ZrVAg in P4/nmm, (100) surface, 10.7 Å film; DFT-HSE06; calculated energy gap 0.00 eV
cadmium tin telluride (CdSn2Te3) in I4/mmm, no. 139; DFT-HSE06; calculated energy gap 0.00 eV
intermetallic SrMgAg, slab cut parallel to the (100) plane, ~9 Å thick, indexed on the ordered crystal's axes, outermost Ag replaced by Hg; DFT-PBEsol; calculated energy gap 0.00 eV
intermetallic Mn2Fe2PtNi in Amm2, no. 38; PBEsol+DMFT; calculated energy gap 0.00 eV